Computed values

- La2CdPbO4Br2 [Amm2, no. 38]: DFT (PBEsol) low-frequency dielectric constant 17.5
- InGaV2O8 [C2/m, no. 12]: r2SCAN+D3(BJ)-ATM low-frequency dielectric constant 9.6
- YAlSi2O7 [C2, no. 5]: DFT (PBEsol) low-frequency dielectric constant 10.7
- MgBeGe2P4 [I-4, no. 82], using the MgBeSn2P4 cell parameters: r2SCAN meta-GGA low-frequency dielectric constant 12.3
- carbon [Fd-3m, no. 227], applied [001]–[110] shear of +2.25%: N12 low-frequency dielectric constant 6.5; vs experiment: unstrained C (diamond, Fd-3m): static permittivity = 5.5 (298 K)
- GaAl5PAs5 [P3m1, no. 156], -2.4% isotropic strain within the (0001) plane: r2SCAN meta-GGA low-frequency dielectric constant 10.3
- MgGa2S2Te2 [C2, no. 5]: DFT (PBEsol) low-frequency dielectric constant 10.8
- LiLa2AuO2Te2 [P-4m2, no. 115], biaxially strained by +1.5% in the (001) plane, cell otherwise fixed: r2SCAN meta-GGA low-frequency dielectric constant 23.7